## cubic LaRh2 (100)/tetragonal AlInP2 (100) [zincblende (110)] junction
r²SCAN+rVV10 results
remark: this method failed a lab check: work of separation
work of separation: 2.49 J/m²

## Na(110) on Ru-ended RuSi(111) (caesium chloride structure)
r²SCAN+rVV10 results
work of separation: 1.48 J/m²
work of adhesion (at most twice the metal's surface energy): 0.53 J/m²
contact angle: 0 degrees
spacing: 2.02 Å

## hexagonal Ti (10-11)/rhombohedral MgB9N (0001) junction
r²SCAN+rVV10 results
remark: this method failed a lab check: work of separation
work of separation: 4.20 J/m²

## Cr (110)/KTaO3 (110) interface
r²SCAN+rVV10 results
remark: this method failed a lab check: a work of adhesion's change between two substrates
work of separation: 1.97 J/m²
work of adhesion (at most twice the metal's surface energy): 1.97 J/m²
contact angle: 112 degrees